Computed values

Calculations on MgAu6Sn (P4/mmm) with DFT (r2SCAN) yield a heat of formation of -0.18 eV per atom.
Calculations on CrPaSiO6 (P-31c) with r2SCAN+U yield a heat of formation of -2.92 eV per atom.
Calculations on Cs2Mg3SnAs4 (Cm) with r2SCAN+rVV10 yield a heat of formation of -0.70 eV per atom.
Calculations on Ca2Au8Sn (C2/m) with DFT (r2SCAN) yield a heat of formation of -0.45 eV per atom.
With r2SCAN+rVV10, we obtain for AuInS2 (I-42m) a heat of formation of -0.45 eV per atom.
With DFT (r2SCAN), we obtain for CeNi4B (P6/mmm) a heat of formation of -0.42 eV per atom.
With DFT (r2SCAN), we obtain for CsSnF5 (P4/mmm) a heat of formation of -2.89 eV per atom.
With r2SCAN+rVV10, we obtain for Cs4CuAuAs2 (C2/m) a heat of formation of -0.54 eV per atom.
With r2SCAN+rVV10, we obtain for Na3Y2UTe6 (C2/m) a heat of formation of -1.44 eV per atom.
With r2SCAN+U, we obtain for Sr2MnGaO5 (Ima2) a heat of formation of -2.65 eV per atom.
With DFT (r2SCAN), we obtain for Li5RuO5 (C2/m) a heat of formation of -1.85 eV per atom.
Calculations on ordered Mg0.7Zn0.3 (P6_3mc) with DFT (r2SCAN) yield a heat of formation of -0.03 eV per atom.